First-principles data

Q: What does r2SCAN+rVV10 give for Ag adatom on Ag(111), ε<sub>biax</sub> = +3%?
A: The distance to the closest Ag atom at the energetically most favorable site is 2.71 Å, the adsorption height at the most stable site, measured from the clean surface's topmost atom is 2.05 Å, the Bader charge q in the most favorable site is -0.01 e, the magnitude of the adatom's Hirshfeld magnetic moment (spin only) at the lowest-energy site is 0.00 Bohr magnetons and the energy in the hcp hollow less that in the fcc hollow is 0.008 eV.